Computed values

Q: What does MACE-MPA-0+D3(BJ) (machine-learned potential) give for ordered Sn0.75Si0.25Se2 [No. 164] (remark: without LO-TO splitting)?
A: The top optical phonon is 340 cm⁻¹.

Q: What does MEAM (force field) give for ZrGa2-type TiAl2 (remark: without LO-TO splitting)?
A: The top optical phonon is 376 cm⁻¹.